the reaction cyclo[CH2CH2CHCHCH]* → CpH* + H* on Si-terminated TaSi2(10-12) / optB88-vdW//rev-vdW-DF2 (remark: not checked against measurements) / ΔEr (each adsorbed species calculated separately): 0.24 eV
gas-phase reaction HfCl4(PH3) → HfCl4 + PH3 / PBE0-D3(BJ) (remark: not checked against measurements) / DH_298 (bond dissociation enthalpy): 45.0 kJ mol⁻¹ / reaction entropy ΔSr (298 K, 1 bar): 133 J/(mol K)
the aqueous cleavage of the Si-Si bond of SiH3-SiH3 (a cluster model of silicon) by water, 3 further explicit waters, in pure water, direct path with no adduct / DLPNO-CCSD(T)/CBS//B3LYP-D4 plus ωB97M-V/SMD solvation (remark: this method missed its lab check) / ΔG(separated reactants → reactant complex) at 25 °C: 19.9 kJ mol⁻¹ / Gibbs energy of the first transition state relative to the separated reactants (Si-O forms, Si-Si breaks and 2 H transfers, 25 °C): 149.2 kJ/mol / relative Gibbs energy ΔG of the intermediate (bond cleaved, incoming group bound to the central atom, 25 °C, separated reactants as zero): 120.5 kJ mol⁻¹ / G(product complex) − G(separated reactants) at 25 °C: -50.8 kJ mol⁻¹
substitutional Cl at the O site in a-InGaZnO with In:Ga:Zn = 1:3:6, at an O site originally bonded to Zn at 1.93 Å, Zn at 1.98 Å, Zn at 2.00 Å, Zn at 2.11 Å / HISS (remark: a learned potential made the glass; not checked against measurements; one site in one model) / O-vacancy filling reaction energy vs. ½Cl2 (q_empty = 0, q_filled = +1, EF at CBM, favorable below zero): -2.40 eV / O-vacancy filling reaction energy vs. ½Cl2 (q_empty = +2, q_filled = +1, EF at CBM, favorable below zero): -4.19 eV
bare (111)-oriented Cu2O surface, ordered monolayer of the phosphonic acid C7H9O3P (R-PO(OH)2 → RPO3H* + H*, R = benzyl, H* on a surface anion), 3.23 molecules per nm², 1 per cell / BEEF-vdW on rev-vdW-DF2 geometries (remark: this kind of calculation missed its lab check; such changes were mostly too negative; a non-stoichiometric surface may be more stable; includes a rearrangement of the surface) / work function shift relative to the uncoated surface, from the vacuum potential step in the absence of band bending: -0.89 eV
gas-phase reaction BiH3 + NH3 → BiH2(NH2) + H2 / r2SCAN-D4//PBE0-D3(BJ) (remark: not checked against measurements; the barrier from the reactants' complex may be much higher) / ΔH^‡ at 298 K for one step, referenced to isolated reactants: 154.8 kJ mol⁻¹
6-atom W cluster on α-SiO2(101) (cristobalite) with a surface Cl density of 4.9 nm⁻², lowest heaped or upright form / r2SCAN+rVV10 / closest W···W contact within the cluster: 2.31 Å / shortest distance to a surface Cl atom: 2.57 Å / Bader charge transfer from the cluster to the support (positive when the cluster loses electrons): 0.17 e / sum of the Hirshfeld spin moments of the cluster atoms: 0.0 μB / E_adh (vs. isolated cluster at its as-adsorbed geometry, positive if bound): 1.94 eV
beta-ZrF4 (100), reaction Zr* + 4 F* + 4 CH3OH(g) → Zr vacancy + Zr(OCH3)4(g) + 4 HF(g) at a top Zr atom (originally bonded to 6 F), 1.54 nm² cell / ωB97M-V//r2SCAN+rVV10 (remark: r2SCAN+rVV10 missed its lab check on which materials etch) / overall ΔE per removed atom: 5.33 eV
reaction Ti(N(CH3)2)3(Cp)* → Ti(cyclo[CCHCHCHCH])(N(CH3)2)3* + H* on Al-terminated γ-TiAl(110) / r2SCAN+rVV10//rev-vdW-DF2 (remark: this method puts whole depositions too far uphill; the slab's lower magnetic state isn't used) / ΔEr (each adsorbed species calculated separately): -0.45 eV
CuAl2 (I4/mcm), free-standing 1.35 nm diameter [110] nanowire, 84 atoms per repeat, as Al56Cu28, 300 K, current along the wire / PBEsol on rescaled r2SCAN geometries (remark: not checked against measurements; the k-mesh may miscount a channel) / ballistic Landauer conductance: 8.04 G₀ / ballistic conductance per unit area: 0.436 ×10¹⁵ S/m² / ballistic conductance per area normalized to the bulk value: 0.486 / bulk-normalized conductivity (CRTA, same τ as bulk): 0.189
gas-phase dissociation Si(iPr)Cl2 → SiCl2 + iPr / r2SCAN-D4//ωB97X-D3(BJ) (remark: not checked against measurements) / bond dissociation energy (BDE) at 0 K: 1.79 eV
Ir(CH2CHCH2)(CO)3* fragmentation step giving Ir(CO)3* + CH2CHCH2* on an Ir(211) slab / optB88-vdW//rev-vdW-DF2 (remark: the same calculation in rev-vdW-DF2 missed its lab check; it probably has a faster way to split) / activation energy (Ea) relative to the adsorbed reactant state: 0.23 eV / transition-state energy referenced to the vapor-phase reactant: -3.61 eV